formula, case, functional, change in outward dipole moment per cell from the initial surface to the adsorbed products [e Å]
hydroxylated α-quartz SiO2(10-10) with 7.6 vicinal silanols nm⁻², "etch step (*O)3Si(OH) + H2O(g) → (*O)2Si(OH)2 + *OH (H2O breaking the Si-O back bond), 1.31 nm² cell", r2SCAN+rVV10, 0.20